## NiAs-type MoN (P63/mmc)
PBE results
D(E) averaged from about 0.2 eV below to about 0.2 eV above EF: 0.466 states/eV per atom
mean Fermi velocity ⟨vF⟩: 6.965 10⁵ m/s